Computed values

[r2SCAN+rVV10] bare β-Si3N4(10-10), Cl atom (bonded to Si) of intact adsorbed SiH2Cl2, coverage 0.76 per nm² (remark: at best metastable, as a reacted form is lower): interatomic distance between bonded Cl and Si atoms = 2.03 Å, vertical distance above the highest heavy atom of the adsorbate-free surface = 4.5 Å
[r2SCAN+rVV10] amorphous InGaZnO4 with 6.9 OH groups/nm², Cl atom (in Cl2HOSi; bonded to Si; one of 2 alike) of the adsorbed product of the step O-SiCl3* + H2O → O-SiCl2(OH)* + HCl (earlier: SiCl4 binds at O-H and loses Cl as HCl), adsorbed at an areal density of 0.86/nm² (remark: one small patch, and a learned potential made the glass; the surface is metastable, as it has a lower form; the product may have lower forms): interatomic distance between bonded Cl and Si atoms = 2.04 Å, vertical distance above the highest heavy atom of the adsorbate-free surface = 1.7 Å
[r2SCAN+rVV10] H–Si(110) (one Si–H bond per top-layer atom), Cl atom (bonded to Si of the surface; one of 2 alike) of reacted Cl2 (split into 2 × Cl (on Si)), adsorbed at an areal density of 0.80/nm² (remark: other products may be lower): r(Cl_ads–Si_surf) = 2.08 Å, vertical distance above the highest heavy atom of the adsorbate-free surface = 2.9 Å